DFT (LDA) predicts that BAlN₂ (P3m1) has a volume of 8.0 Å³/atom. DFT-PBEsol predicts that La₄Y₂O₉ (C2/m) has a volume of 15.0 Å³/atom.